Calculated properties

| Compound | Space group | Case | Functional | 3D percolation barrier for hops only between the migrating ion's own lattice sites [eV] |
|---|---|---|---|---|
| lanthanum yttriate | No. 73 | migration of the lanthanum vacancy, ion charge: 3, path: the easiest that leads in all three directions | r2SCAN on a learned potential's paths | 3.96 |